Computed values

HSE06 run on CoNi2Al (P4/mmm), on the lattice of CoNi2Ga finished: computed band gap = 0.00 eV
PBEsol run on tetragonal RbKCdO₂ (I4mm, No. 107), +3% biaxial strain in the (001) plane, other dimensions held finished: onset of strong absorption (10 per μm) = 2.951 eV, reflectance at 589 nm = 13.25 %, refractive index at 589 nm = 2.144, extinction coefficient at 589 nm = 0.011, refractive index at 193 nm = 1.463, extinction coefficient at 193 nm = 0.723
EAM (force field) run on monoclinic CoCu (C2, No. 5) finished: volume = 11.4 Å³ per atom
r2SCAN run on monoclinic Zr₂IrNiGe₄ (Pm, No. 6), +3% uniaxial strain along [001] finished: density of states within about 0.2 eV of the Fermi level = 0.326 states/eV per atom, energy relative to the unstrained cell = 5.978 meV/atom, uniaxial stress, positive in tension = 3.554 GPa
MEAM (force field) run on PtNi7 (P-6m2) finished: volume = 11.5 Å³ per atom
WC run on cubic CuMn₂O₄ (Fd3̄m, No. 227), spins parallel finished: net moment = 0.71 μB per atom
HSE06 run on orthorhombic GeO₂ (Pnma, No. 62) finished: computed smallest direct gap = 4.488 eV [lab value: GeO2 (rutile, P42/mnm): band gap = 4.68 eV]
r2SCAN run on orthorhombic W₆CoPtNi₄ (Amm2, No. 38) finished: energy of formation = 0.07 eV per atom
PBEsol run on trigonal Zn₃Hg₃S₄Te₂ (P3m1, No. 156) finished: volume = 25.0 Å³ per atom
HSE06 run on trigonal Na₂BeSnP₂ (P3m1, No. 156), on the lattice of Na2BeGeP2 finished: computed smallest direct gap = 2.141 eV
MS-PBEl run on Sr6Pt2Au (P-31m), +2.4% biaxial strain in the (0001) plane, other dimensions held (remark: doubtful: the k-mesh, or the interpolation on it, may be too coarse) finished: density of states within about 0.2 eV of the Fermi level = 0.561 states/eV per atom
r2SCANh run on tetragonal CdLi₂SiTe₄ (I4̄2m, No. 121) finished: computed band gap = 2.13 eV
HSE06 run on tetragonal Al₅PtPd₂ (I4/mmm, No. 139) finished: computed band gap = 0.00 eV
HSE06 run on trigonal LaTiSbO₆ (P312, No. 149) (remark: doubtful: it includes the strain energy of another functional's geometry) finished: energy of formation = -2.76 eV per atom
rev-vdW-DF2 run on monoclinic Au₈InSn₂ (C2/m, No. 12) finished: density of states within about 0.4 eV of the Fermi level = 0.338 states/eV per atom
PBEsol run on rhombohedral Ca₂HfBiO₆ (R3, No. 146) finished: volume = 13.8 Å³ per atom